Computed values

one Na adatom on freestanding perfect 1H-WSe2 monolayer with the in-plane lattice expanded by 6% biaxially by RPBE on r²SCAN+rVV10 geometries (remark: not checked against measurements) => barrier to pass through the sheet from where it lands 3.22 eV
Ge(100)-(2×1), with one H on each dimer atom, etch step Br2(g) → Br (on a further H) + Br (on the site's own Ge and its neighbour Ge), with the surface's Ge-Ge (the named bond) and Ge-H parted, which frees HBr (the first reaction of Br2 near the Ge-Ge dimer bond of (*Ge)2(*GeH)GeBr), 1.28 nm² cell by RPBE//r²SCAN+rVV10 (remark: not checked against measurements) => adsorption energy before reaction (negative if bound) -0.03 eV, reaction energy (from the separated reactants to the product) -0.62 eV